Calculated properties

According to AM05, Cs4RbAuO2S (P4/mmm) has an electron effective mass of 0.52 m0. At the PBEsol level, VFe2Al (Fm-3m) (+1% biaxial strain in the (001) plane) shows a mean atomic volume of 11.4 Å^3/atom. At the LDA level, Cu2PbSeS2 (Cc) shows a mean atomic volume of 21.4 Å^3/atom. At the r2SCAN+SOC level, Re2SiGe (P2_1) shows a mean atomic volume of 14.1 Å^3/atom. At the SevenNet-l3i5 (machine-learned potential) level, Ni2Cu7 (P-31m) shows a C44 of 44.20 GPa, a ν (Hill average) of 0.367, a longitudinal sound velocity vl (polycrystalline) of 5.049 km s⁻¹, a speed of sound (shear waves, polycrystal) of 2.311 km s⁻¹ and a Debye temperature (elastic) of 343.9 K. At the MACE-MPA-0 (machine-learned potential) level, AgHBr2 (I4/mcm) (remark: without LO-TO splitting) shows a highest optical phonon frequency at Γ of 777 cm^-1. At the r²SCAN level, MgSnS2 (P4/nmm) shows a calculated density of 3.865 g/cc, a mean nearest-neighbor separation of 2.552 angstrom, a cell length a of 3.886 angstrom, a unit-cell edge length c of 23.56 angstrom and a mean distance between the sulfur site and the 6 closest atoms of 2.782 angstrom. At the HSE06 level, SrPtAl2 (P2_1/m) shows an average DOS within approximately ±0.4 eV of the Fermi level of 0.398 states/eV per atom.